Calculated properties

compound, space group, case, functional, remark, result
In3Al2P5, C2/m, -, r²SCAN, -, density of states within about 0.2 eV of the Fermi level 0.403 states/eV per atom; shear modulus (Hill average) 45.93 GPa; Young's modulus (Hill average) 118.1 GPa; Poisson's ratio (Hill average) 0.285; longitudinal speed of sound in a polycrystal 5.606 km/s; transverse speed of sound in a polycrystal 3.072 km/s
Ag-Cu-In compound Ag2CuIn4, C2/m, "(110) face, 4.1 Å film", PBEsol, doubtful, density of states within about 0.2 eV of the Fermi level 0.475 states/eV per atom
Ca3PdNi, P21/m, -, optB88-vdW, -, density of states within about 0.2 eV of the Fermi level 0.523 states/eV per atom
Ag-Cu-Al compound Ag2Cu4Al, R3m, "(11-20) face, 6.8 Å film", optB88-vdW, doubtful, density of states within about 0.2 eV of the Fermi level 0.183 states/eV per atom